DFT results

We ran r²SCAN+rVV10 shifted to the HSE06 gap on KNaS₂ (space group P-62m, No. 189) and found that its computed onset above band gap is 2.06 eV, its onset of direct absorption at 10 per μm is 5.19 eV, its direct absorption at 589 nm is 0.00 per μm and its efficiency of an ideal solar cell 0.5 μm thick by direct absorption is 1.7 %.

We ran r²SCAN on Sc₃NiRh (space group P2₁/m, No. 11) and found that its resistivity times mean free path along worst axis is 41.7 ×10⁻¹⁶ Ω m².

When Ba₃InP (space group C2/m, No. 12) is calculated with r²SCAN+rVV10, the mean Bader charge (Ba) is 1.15 e, the mean Bader charge (In) is -1.57 e and the mean Bader charge (P) is -1.88 e.

When Ca₃RhZn (space group Pmmn, No. 59) is calculated with r²SCAN (remark: metallic, and in good metals electrons carry most of the heat), the bulk over shear modulus is 2.53, the longitudinal sound speed is 3.69 km/s, the transverse sound speed is 1.88 km/s, the mean sound speed is 2.10 km/s, the Debye temperature is 210 K and the minimum lattice thermal conductivity is 0.47 W/(m K).

We ran r²SCAN on Hf₂ZrNiIr₂Al₃ (space group Amm2, No. 38) and found that its states at Fermi level with spin-orbit coupling is 0.43 per eV per atom and its cohesive energy with spin-orbit coupling is 5.99 eV/atom.

When HfI₃ (space group P6₃/mcm, No. 193) is calculated with r²SCAN+rVV10, the mean Bader charge (Hf) is 1.69 e and the mean Bader charge (I) is -0.56 e.

When Bi₂MoO₆ (space group Pbca, No. 61) is calculated with r²SCAN+SOC, the valence spin splitting is 0.00 meV, the valence spin splitting coefficient α is 0.00 eV Å, the conduction spin splitting is 0.00 meV and the conduction spin splitting coefficient α is 0.00 eV Å.

We ran r²SCAN on Hf₃ZrPd₂ (space group P4mm, No. 99) and found that its interband ε2 (3 eV) is 16 and its interband ε2 (5 eV) is 12.